{"formula": "cubic yttrium(III) oxide", "sg": "Ia-3, #206", "case": "arsenic substitutional on yttrium, on the 8a site with 6 O neighbours at a mean 2.28 Å", "xc": "r2SCAN meta-GGA", "remark": "this charge state isn't settled", "Bader charge of the As atom in charge state -4 [e]": -0.63}